Q: What does r2SCAN meta-GGA give for the scandium copper silicide ScCu₄Si₂ (P4₂/mnm)?
A: The plasma energy (a) is 3.3 eV and the plasma energy (c) is 4.8 eV.

Task: estimate the r2SCAN meta-GGA result for C₃OTi₄ (Cmmm).
Answer: plasma energy (a) 4.3 eV, plasma energy (b) 5.2 eV and plasma energy (c) 5.1 eV

Q: What does r2SCAN meta-GGA give for TiP-type HfAs (P63/mmc)?
A: The plasma energy is 3.1 eV, the root mean square Fermi speed is 0.48 ×10⁶ m/s, the states of both spins at Fermi level is 0.31 per eV per atom, the electron phonon coupling lambda is 0.26, the transport electron phonon coupling is 0.31 and the phonon energy below which half of the transport coupling lies is 13 meV.

Q: What does r2SCAN meta-GGA give for the La-Ni-Ga compound La₂NiGa₁₀ (I4/mmm)?
A: The plasma energy is 3.4 eV, the root mean square Fermi speed is 0.63 ×10⁶ m/s, the states of both spins at Fermi level is 0.21 per eV per atom, the electron phonon coupling lambda is 0.27, the transport electron phonon coupling is 0.29 and the phonon energy below which half of the transport coupling lies is 12 meV.